Computed values

Randomly placed F atoms on N sites in Ta2N in P-3m1 (3.0 per 100 lattice sites, or 9% of the N sites) was studied in DFT (PBEsol) (remark: many defects may have changed form on relaxing), where its typical F–F nearest-neighbor distance equals 4.35 Å, its typical nearest-neighbor distance from F to N equals 2.95 Å, its typical nearest-neighbor distance from F to Ta equals 2.13 Å, its typical N–N nearest-neighbor distance equals 3.04 Å, its typical nearest-neighbor distance from N to Ta equals 2.14 Å and its typical Ta–Ta nearest-neighbor distance equals 2.91 Å.